Computed values

At the mBEEF level, a neutral hydrogen interstitial defect (H_i) in HgCoC4N4S4 (No. 5) (28-atom cell) shows a total spin moment per cell of 5 Bohr magnetons and a maximum atom-resolved spin moment of 2.588 Bohr magnetons. According to MVS, nitrogen incorporated on the oxygen sublattice (NO) (next to 4 Gd) in Gd6MoO12 (No. 148) (8.33% N) (remark: doubtful) has a total spin moment per cell of 41 Bohr magnetons and a maximum atom-resolved spin moment of 6.744 Bohr magnetons. At the MS0 level, phosphorus incorporated on the iron sublattice (PFe) in LiLa2FeO6 (No. 148) (1 in 4) (remark: not the ground state) shows a total spin moment per cell of 9.001 Bohr magnetons and a maximum atom-resolved spin moment of 2.368 Bohr magnetons. At the SOGGA level, niobium incorporated on the tin sublattice (NbSn) in Ba3MnSn2O9 (No. 164) (1 in 4) shows a total spin moment per cell of 7.002 Bohr magnetons and a maximum atom-resolved spin moment of 3.179 Bohr magnetons. At the optB86b-vdW level, carbon incorporated on the nitrogen sublattice (CN) (6-fold site) in ZnHfN2 (No. 156) (1 in 18) (remark: doubtful) shows a total spin moment per cell of 0.479 Bohr magnetons and a maximum atom-resolved spin moment of 0.077 Bohr magnetons. According to HSE06 hybrid DFT, hafnium incorporated on the gadolinium sublattice (HfGd) (site 1 of 2) in bixbyite Gd2O3 (1 in 16) (remark: doubtful) has a total spin moment per cell of 104.5 Bohr magnetons and a maximum atom-resolved spin moment of 6.839 Bohr magnetons. At the SCAN level, a neutral phosphorus vacancy (VP) (site 3 of 3) in Al2B2P3Sb (No. 160) (32-atom cell) shows a total spin moment per cell of 1 Bohr magnetons and a maximum atom-resolved spin moment of 0.324 Bohr magnetons. At the rSCAN level, manganese incorporated on the tungsten sublattice (MnW) in CaWO4 (No. 15) (1 in 4) shows a total spin moment per cell of 1 Bohr magnetons and a maximum atom-resolved spin moment of 0.892 Bohr magnetons. According to r2SCAN meta-GGA, titanium incorporated on the magnesium sublattice (TiMg) in Mg2GeO4 (No. 141) (1 in 8) (remark: doubtful: the moment doesn't fit the electron count, so bands are partly filled on this k-mesh) has a total spin moment per cell of 1.688 Bohr magnetons and a maximum atom-resolved spin moment of 1.312 Bohr magnetons. According to DFT (PBEsol), boron incorporated on the germanium sublattice (BGe) in kesterite Cu2ZnGeS4 (1 in 4) (remark: doubtful: the moment doesn't fit the electron count, so bands are partly filled on this k-mesh) has a total spin moment per cell of 0.573 Bohr magnetons and a maximum atom-resolved spin moment of 0.060 Bohr magnetons. According to B3PW91, a neutral phosphorus vacancy (VP) in BaMgPF (No. 129) (64-atom cell) (remark: doubtful) has a total spin moment per cell of 1 Bohr magnetons. According to DD-RSH-CAM, sulfur incorporated on the bromine sublattice (SBr) in Tl5F3Br2 (No. 12) (25% S) (remark: doubtful) has a total spin moment per cell of 1 Bohr magnetons and a maximum atom-resolved spin moment of 0.403 Bohr magnetons.